{"formula": "GaMnGe", "sg": "P4/nmm", "xc": "r2SCAN+SOC", "magnetocrystalline anisotropy coefficient [MJ/m³]": 0.18, "MAE [meV per magnetic atom]": 0.055}
{"formula": "CoVTi", "sg": "Cmcm", "xc": "r2SCAN+SOC", "magnetocrystalline anisotropy coefficient [MJ/m³]": 0.0091, "MAE [meV per magnetic atom]": 0.0023, "anisotropy field B_a [T]": 0.094, "magnetic hardness parameter": 0.44, "upper bound on (BH)_max [kJ/m³]": 11}
{"formula": "Ga₃Co₂Sc₂", "sg": "C2/m", "xc": "r2SCAN+SOC", "magnetocrystalline anisotropy coefficient [MJ/m³]": 0.010, "MAE [meV per magnetic atom]": 0.0034}
{"formula": "Ru₄VSi₃", "sg": "P4/mmm", "xc": "r2SCAN+SOC", "magnetocrystalline anisotropy coefficient [MJ/m³]": -0.059, "MAE [meV per magnetic atom]": -0.037}
{"formula": "Pd₃MnZr₄", "sg": "P4/mmm", "xc": "r2SCAN+SOC", "magnetocrystalline anisotropy coefficient [MJ/m³]": 0.0083, "MAE [meV per magnetic atom]": 0.0077}
{"formula": "Rh₅MnTi₆", "sg": "Cmmm", "xc": "r2SCAN+SOC", "magnetocrystalline anisotropy coefficient [MJ/m³]": 0.0008, "MAE [meV per magnetic atom]": 0.0009}
{"formula": "CrMnCl₆", "sg": "C2", "xc": "r2SCAN+SOC", "magnetocrystalline anisotropy coefficient [MJ/m³]": 0.0098, "MAE [meV per magnetic atom]": 0.0056}
{"formula": "Cr₂P (dichromium phosphide)", "sg": "P6̄2m", "xc": "r2SCAN+SOC", "magnetocrystalline anisotropy coefficient [MJ/m³]": 0.52, "MAE [meV per magnetic atom]": 0.064, "anisotropy field B_a [T]": 4.5, "magnetic hardness parameter": 2.77, "upper bound on (BH)_max [kJ/m³]": 17}
{"formula": "CoCr₂B₂", "sg": "Immm", "xc": "r2SCAN+SOC", "magnetocrystalline anisotropy coefficient [MJ/m³]": 0.33, "MAE [meV per magnetic atom]": 0.045}
{"formula": "Ni2Pd4Cu3", "sg": "C2/m", "xc": "r2SCAN+SOC", "magnetocrystalline anisotropy coefficient [MJ/m³]": 0.18, "MAE [meV per magnetic atom]": 0.066, "anisotropy field B_a [T]": 2.0, "magnetic hardness parameter": 2.07, "upper bound on (BH)_max [kJ/m³]": 11}
{"formula": "AuPdMn₂", "sg": "Pmmm", "xc": "r2SCAN+SOC", "magnetocrystalline anisotropy coefficient [MJ/m³]": 0.76, "MAE [meV per magnetic atom]": 0.15}
{"formula": "Al₅Mn₂Ti", "sg": "I4/mmm", "xc": "r2SCAN+SOC", "magnetocrystalline anisotropy coefficient [MJ/m³]": 0.24, "MAE [meV per magnetic atom]": 0.087, "anisotropy field B_a [T]": 1.1, "magnetic hardness parameter": 0.99, "upper bound on (BH)_max [kJ/m³]": 61}
{"formula": "CrPd4Ag", "sg": "Pmmm", "xc": "r2SCAN+SOC", "magnetocrystalline anisotropy coefficient [MJ/m³]": 0.70, "MAE [meV per magnetic atom]": 0.40}
{"formula": "NiFe₂Mo", "sg": "P4/mmm", "xc": "r2SCAN+SOC", "magnetocrystalline anisotropy coefficient [MJ/m³]": 1.89, "MAE [meV per magnetic atom]": 0.28, "anisotropy field B_a [T]": 9.0, "magnetic hardness parameter": 2.93, "upper bound on (BH)_max [kJ/m³]": 55}
{"formula": "FeNi", "sg": "C2/m", "measured": "FeNi (L1_0, P4/mmm): magnetic anisotropy constant 1.3 MJ/m³ (uniaxial Ku, partially ordered, order parameter 0.4)", "xc": "r2SCAN+SOC", "magnetocrystalline anisotropy coefficient [MJ/m³]": 0.017, "MAE [meV per magnetic atom]": 0.0012}
{"formula": "MnNi3", "sg": "Cmmm", "measured": "MnNi3 (L1_2, Pm-3m): magnetic anisotropy constant 0.03 MJ/m³", "xc": "r2SCAN+SOC", "magnetocrystalline anisotropy coefficient [MJ/m³]": 0.14, "MAE [meV per magnetic atom]": 0.0099, "anisotropy field B_a [T]": 0.24, "magnetic hardness parameter": 0.28, "upper bound on (BH)_max [kJ/m³]": 237}